Calculated properties

compound & symmetry & case & theory & remark & result \\
\hline
Ba2 Cu2 F2 S1 Te1 & P4mm & n-type carriers & HSE06 + spin-orbit coupling & - & Seebeck coefficient α for a doping density of 1e+18/cm³ at 600 K -498 μV K⁻¹; Seebeck coefficient α for a doping density of 1e+19/cm³ at 600 K -303 μV K⁻¹; Seebeck coefficient α for a doping density of 1e+20/cm³ at 600 K -136 μV K⁻¹; Seebeck coefficient α for a doping density of 1e+21/cm³ at 600 K -73 μV K⁻¹ \\
CsMgF3 & Pm-3m & holes & r²SCAN + spin-orbit coupling & - & Seebeck coefficient α for a doping density of 1e+18/cm³ at 600 K 838 μV K⁻¹; Seebeck coefficient α for a doping density of 1e+19/cm³ at 600 K 640 μV K⁻¹; Seebeck coefficient α for a doping density of 1e+20/cm³ at 600 K 443 μV K⁻¹; Seebeck coefficient α for a doping density of 1e+21/cm³ at 600 K 254 μV K⁻¹ \\
LiBr·H2O & Cmcm & n-type carriers & HSE06 + spin-orbit coupling & - & Seebeck coefficient α for a doping density of 1e+18/cm³ at 600 K -462 μV K⁻¹; Seebeck coefficient α for a doping density of 1e+19/cm³ at 600 K -268 μV K⁻¹; Seebeck coefficient α for a doping density of 1e+20/cm³ at 600 K -103 μV K⁻¹ \\
WMoSeS3 & P3m1 & holes & HSE06 + spin-orbit coupling & - & Seebeck coefficient α for a doping density of 1e+18/cm³ at 600 K 575 μV K⁻¹; Seebeck coefficient α for a doping density of 1e+19/cm³ at 600 K 378 μV K⁻¹; Seebeck coefficient α for a doping density of 1e+20/cm³ at 600 K 189 μV K⁻¹; Seebeck coefficient α for a doping density of 1e+21/cm³ at 600 K 70 μV K⁻¹ \\
Br1 N1 O3 & P2_12_12_1 & n-type carriers & HSE06 + spin-orbit coupling & - & Seebeck coefficient α for a doping density of 1e+18/cm³ at 600 K -736 μV K⁻¹; Seebeck coefficient α for a doping density of 1e+19/cm³ at 600 K -538 μV K⁻¹; Seebeck coefficient α for a doping density of 1e+20/cm³ at 600 K -342 μV K⁻¹; Seebeck coefficient α for a doping density of 1e+21/cm³ at 600 K -159 μV K⁻¹ \\
Ba3B2N4 & P212121 & holes & r²SCAN + spin-orbit coupling & The holes are so heavy that they may hop rather than move in bands, which the calculation assumes & Seebeck coefficient α for a doping density of 1e+18/cm³ at 600 K 795 μV K⁻¹; Seebeck coefficient α for a doping density of 1e+19/cm³ at 600 K 597 μV K⁻¹; Seebeck coefficient α for a doping density of 1e+20/cm³ at 600 K 398 μV K⁻¹; Seebeck coefficient α for a doping density of 1e+21/cm³ at 600 K 197 μV K⁻¹ \\
Bi1 O2 & C2/c & free holes & r²SCAN + spin-orbit coupling & - & Seebeck coefficient α for a doping density of 1e+18/cm³ at 600 K 805 μV K⁻¹; Seebeck coefficient α for a doping density of 1e+19/cm³ at 600 K 606 μV K⁻¹; Seebeck coefficient α for a doping density of 1e+20/cm³ at 600 K 408 μV K⁻¹; Seebeck coefficient α for a doping density of 1e+21/cm³ at 600 K 210 μV K⁻¹ \\
As1 Cd1 Na1 & Pnma & n-type carriers & r²SCAN + spin-orbit coupling & The undoped crystal's own electrons and holes change the coefficient by 10 μV/K or more up to 10¹⁸ per cm³ at 600 K and up to 10¹⁹ at 900 K, and the second set's often at heavier doping and lower temperature too. Those values hang on the gap, and on giving electrons and holes the same relaxation time. r2SCAN can close a real gap. HSE06 gives these bands a gap of 0.14 eV & Seebeck coefficient α for a doping density of 1e+18/cm³ at 600 K -89 μV K⁻¹; Seebeck coefficient α for a doping density of 1e+19/cm³ at 600 K -77 μV K⁻¹ \\
beta-BiB3O6 & - & free holes & r²SCAN + spin-orbit coupling & - & Seebeck coefficient α for a doping density of 1e+18/cm³ at 600 K 677 μV K⁻¹; Seebeck coefficient α for a doping density of 1e+19/cm³ at 600 K 479 μV K⁻¹; Seebeck coefficient α for a doping density of 1e+20/cm³ at 600 K 281 μV K⁻¹; Seebeck coefficient α for a doping density of 1e+21/cm³ at 600 K 93 μV K⁻¹ \\
F2 H1 Li1 & R-3m & n-type carriers & HSE06 + spin-orbit coupling & - & Seebeck coefficient α for a doping density of 1e+18/cm³ at 600 K -545 μV K⁻¹; Seebeck coefficient α for a doping density of 1e+19/cm³ at 600 K -348 μV K⁻¹; Seebeck coefficient α for a doping density of 1e+20/cm³ at 600 K -164 μV K⁻¹; Seebeck coefficient α for a doping density of 1e+21/cm³ at 600 K -46 μV K⁻¹ \\
Ba2 Mg2 P3 & C2/m & free holes & r²SCAN + spin-orbit coupling & The undoped crystal's own electrons and holes change the coefficient by 10 μV/K or more up to 10¹⁸ per cm³ at 600 K and up to 10¹⁹ at 900 K, and the second set's often at heavier doping and lower temperature too. Those values, of which some even have their sign reversed, hang on the gap, and on giving electrons and holes the same relaxation time. r2SCAN usually makes a gap too narrow. HSE06 gives these bands a gap of 0.94 eV & Seebeck coefficient α for a doping density of 1e+18/cm³ at 600 K 370 μV K⁻¹; Seebeck coefficient α for a doping density of 1e+19/cm³ at 600 K 402 μV K⁻¹; Seebeck coefficient α for a doping density of 1e+20/cm³ at 600 K 210 μV K⁻¹; Seebeck coefficient α for a doping density of 1e+21/cm³ at 600 K 26 μV K⁻¹ \\
Ba1 O3 Zn2 & Immm & free holes & HSE06 + spin-orbit coupling & - & Seebeck coefficient α for a doping density of 1e+18/cm³ at 600 K 694 μV K⁻¹; Seebeck coefficient α for a doping density of 1e+19/cm³ at 600 K 496 μV K⁻¹; Seebeck coefficient α for a doping density of 1e+20/cm³ at 600 K 299 μV K⁻¹; Seebeck coefficient α for a doping density of 1e+21/cm³ at 600 K 116 μV K⁻¹ \\
La2 Mo2 O9 & P1 & free holes & r²SCAN + spin-orbit coupling & The holes are so heavy that they may hop rather than move in bands, which the calculation assumes & Seebeck coefficient α for a doping density of 1e+18/cm³ at 600 K 790 μV K⁻¹; Seebeck coefficient α for a doping density of 1e+19/cm³ at 600 K 592 μV K⁻¹; Seebeck coefficient α for a doping density of 1e+20/cm³ at 600 K 394 μV K⁻¹; Seebeck coefficient α for a doping density of 1e+21/cm³ at 600 K 194 μV K⁻¹ \\
Ag1 La3 O6 & P2/m & n-type carriers & r²SCAN + spin-orbit coupling & - & Seebeck coefficient α for a doping density of 1e+18/cm³ at 600 K -685 μV K⁻¹; Seebeck coefficient α for a doping density of 1e+19/cm³ at 600 K -487 μV K⁻¹; Seebeck coefficient α for a doping density of 1e+20/cm³ at 600 K -289 μV K⁻¹; Seebeck coefficient α for a doping density of 1e+21/cm³ at 600 K -100 μV K⁻¹ \\
ordered CuIn0.5Al0.5S2 & I-4 & free holes & HSE06 + spin-orbit coupling & - & Seebeck coefficient α for a doping density of 1e+18/cm³ at 600 K 740 μV K⁻¹; Seebeck coefficient α for a doping density of 1e+19/cm³ at 600 K 542 μV K⁻¹; Seebeck coefficient α for a doping density of 1e+20/cm³ at 600 K 345 μV K⁻¹; Seebeck coefficient α for a doping density of 1e+21/cm³ at 600 K 159 μV K⁻¹ \\
N1 P1 Sr2 Zn1 & P2_1/m & n-type carriers & r²SCAN + spin-orbit coupling & The undoped crystal's own electrons and holes change the coefficient by 10 μV/K or more up to 10¹⁸ per cm³ at 900 K, and the second set's often at heavier doping and lower temperature too. Those values hang on the gap, and on giving electrons and holes the same relaxation time. r2SCAN usually makes a gap too narrow. HSE06 gives these bands a gap of 1.69 eV & Seebeck coefficient α for a doping density of 1e+18/cm³ at 600 K -674 μV K⁻¹; Seebeck coefficient α for a doping density of 1e+19/cm³ at 600 K -476 μV K⁻¹; Seebeck coefficient α for a doping density of 1e+20/cm³ at 600 K -280 μV K⁻¹; Seebeck coefficient α for a doping density of 1e+21/cm³ at 600 K -102 μV K⁻¹ \\